Calculated properties

Si<sub>Al</sub> in Ti<sub>3</sub>Al [P6<sub>3</sub>/mmc] (1-in-6 replacement) was studied in LDA, where its theoretical HOMO-LUMO energy gap ΔE<sub>HL</sub> equals 0.000 eV. N<sub>O</sub> (site 2 of 3) in Ta<sub>2</sub>O<sub>5</sub> [Pmmn] (N doping level: 10%) was studied in r2SCANh (remark: doubtful: the run may have ended in a false, metastable or unconverged electronic or spin state), where its theoretical HOMO-LUMO energy gap ΔE<sub>HL</sub> equals 0.000 eV, its total spin magnetic moment of the cell equals 1 μ_B and its maximum local spin moment equals 0.623 μ_B. Si<sub>Ga</sub> (site 3 of 3) in InGaN<sub>2</sub> [P3m1] (1-in-9 replacement) was studied in GGA-PBE, where its theoretical HOMO-LUMO energy gap ΔE<sub>HL</sub> equals 0.000 eV. Nb<sub>W</sub> in beta-WSi<sub>2</sub> (1-in-9 replacement) was studied in LDA, where its theoretical HOMO-LUMO energy gap ΔE<sub>HL</sub> equals 0.000 eV. Within GGA-PBEsol, NbAs [I4<sub>1</sub>md] is found to have a theoretical HOMO-LUMO energy gap ΔE<sub>HL</sub> of 0.000 eV. Neutral C<sub>i</sub> in SnSi<sub>7</sub>C<sub>8</sub> [Pm] (32-atom supercell) was studied in SCAN, where its theoretical HOMO-LUMO energy gap ΔE<sub>HL</sub> equals 0.000 eV. Within HSE06@PBE, Ru<sub>As</sub> in LiAsF<sub>6</sub> [R-3] (1-in-4 replacement) is found to have a theoretical HOMO-LUMO energy gap ΔE<sub>HL</sub> of 3.777 eV, a total spin magnetic moment of the cell of 3 μ_B and a maximum local spin moment of 2.104 μ_B. Ga<sub>Ge</sub> (site 1 of 3) in Ge<sub>4</sub>STe<sub>3</sub> [Cm] (Ga doping level: 4.17%) was studied in RPBE, where its theoretical HOMO-LUMO energy gap ΔE<sub>HL</sub> equals 0.000 eV.